Computed values

* (0001) surface of ruthenium, initially bare, with 7.9 oxygen atoms added per square nanometer, recoil ejection of O from the surface, one trajectory with 5.819 eV imparted along the outward normal to the topmost atom, O, held to the surface by 3 O-Ru bonds, 0.76 nm² surface cell at 0 K: r2SCAN molecular dynamics restoring force on O at 6.74 fs 4.77 eV/Å, restoring force on O at 15.64 fs 3.14 eV/Å, restoring force on O at 29.13 fs 1.16 eV/Å, restoring force on O at 43.7 fs 0.60 eV/Å, restoring force on O at 67.7 fs 0.21 eV/Å